Simulation summary

## Na3N in Pm-3m, O substituting for N, 1 in 8
rMS-RPBEl results
density of states within about 0.4 eV of the Fermi level: 0.233 states/eV per atom

## La-438 (La4Ni3O8) in #69, Cl_O (site 1 of 3), 1 in 16
r2SCAN results
density of states within about 0.4 eV of the Fermi level: 0.082 states/eV per atom
spin polarisation near the Fermi level: 31.68 %
largest spin moment on one atom: 0.867 μB

## RuIrCo in #107, In_Ru, 1 in 9
r2SCAN+rVV10 results
density of states within about 0.4 eV of the Fermi level: 1.062 states/eV per atom
spin polarisation near the Fermi level: -14.51 %
largest spin moment on one atom: 1.854 μB

## A15 V3Ge in #223
HSE12s results
density of states within about 0.4 eV of the Fermi level: 0.896 states/eV per atom

## Ba3CaMg in #63
r2SCAN+SOC results
density of states within about 0.4 eV of the Fermi level: 1.360 states/eV per atom

## La3Pd2Ag in R-3c, neutral La-on-Ag antisite, 24-atom cell
HSE06 results
density of states within about 0.4 eV of the Fermi level: 0.750 states/eV per atom

## CaHf5Al2N2 in #1, close pair
r2SCAN results
density of states within about 0.4 eV of the Fermi level: 0.496 states/eV per atom
interaction energy of the pair (negative for attraction): -0.089 eV

## PtSeTe in P-3m1, neutral Te interstitial, 24-atom cell
LDA results
density of states within about 0.4 eV of the Fermi level: 0.356 states/eV per atom

## B2 PdAl in #221
SOGGA11 results
density of states within about 0.4 eV of the Fermi level: 0.345 states/eV per atom

## BaFeP in #129, neutral Va_P, 24-atom cell
TM results
density of states within about 0.4 eV of the Fermi level: 0.777 states/eV per atom
spin polarisation near the Fermi level: -9.89 %
net spin moment of the cell: 5.131 μB
largest spin moment on one atom: 1.699 μB

## MgLa2InN in P4/mmm
LDA results
density of states within about 0.4 eV of the Fermi level: 0.456 states/eV per atom

## Ti5CuSb2 in #140, Hf_Ti (6-fold site), 10% Hf
LDA results
density of states within about 0.4 eV of the Fermi level: 1.207 states/eV per atom

## Sc5CO5 in C2/m
PBEsol results
density of states within about 0.4 eV of the Fermi level: 0.177 states/eV per atom
shear modulus (Hill average): 115.7 GPa
Young's modulus (Hill average): 283.2 GPa
Poisson's ratio (Hill average): 0.224
longitudinal speed of sound in a polycrystal: 8.913 km/s
transverse speed of sound in a polycrystal: 5.318 km/s

## Sr2IrAuC in #123, Ca_Sr, 1 in 12
r2SCAN results
density of states within about 0.4 eV of the Fermi level: 0.330 states/eV per atom

## RuRhZnSn in F-43m
HSE06 results
density of states within about 0.4 eV of the Fermi level: 0.239 states/eV per atom

## Hf2Ge in #140, vanadium dopant on a germanium site, 1 in 8
PBEsol results
density of states within about 0.4 eV of the Fermi level: 0.711 states/eV per atom

## LaCu7O12 in Im-3, neutral Cu vacancy (6-fold site), 40-atom cell
r2SCAN results
density of states within about 0.4 eV of the Fermi level: 0.406 states/eV per atom

## Fr3RbAg4 in #47
r2SCAN+SOC results
density of states within about 0.4 eV of the Fermi level: 0.074 states/eV per atom

## Ga4N2PAs in Cm
r2SCAN+SOC results
density of states within about 0.4 eV of the Fermi level: 0.080 states/eV per atom

## L21 MnRu2Sb, Fe_Mn, 1 in 8
LDA (VWN) results
density of states within about 0.4 eV of the Fermi level: 0.646 states/eV per atom
spin polarisation near the Fermi level: 57.78 %
net spin moment of the cell: 32.87 μB
largest spin moment on one atom: 3.487 μB

## CoAg in #164
PBEsol results
density of states within about 0.4 eV of the Fermi level: 0.698 states/eV per atom
spin polarisation near the Fermi level: -55.52 %
largest spin moment on one atom: 1.788 μB

## FeRh2Al3 in #123, neutral Va_Rh, 24-atom cell
WC results
density of states within about 0.4 eV of the Fermi level: 0.543 states/eV per atom

## BSiGeAs in #81
WC results
density of states within about 0.4 eV of the Fermi level: 0.055 states/eV per atom

## Mg2PdGa3 in #194
optPBE-vdW results
density of states within about 0.4 eV of the Fermi level: 0.280 states/eV per atom